tetragonal Ruddlesden-Popper Sr₃Hf₂O₇, +1.6% biaxial strain in the (001) plane; DFT-r2SCAN; mean electron mass: 0.53 electron masses
Y₃AlN₄ (Pm, #6); DFT-PBEsol; mean electron mass: 0.34 electron masses